Calculated properties

crystal & space group & system & theory & indium-115 quadrupole coupling constant eQV_zz/h [MHz] & integrated spin magnetization in the atom's Voronoi volume [electrons] \\
\hline
bixbyite In2O3 & Ia-3 & Mo on In's site, charge +2, spin 1/2, on the In site with 6 O at a mean 2.19 Å, about C2 symmetry, nucleus: In with 6 O at 2.10 to 2.44 Å, 3.44 Å from the atom with the most spin, mean of 2 alike & PBEsol on HSE06 geometries & -88.8 & 0.002 \\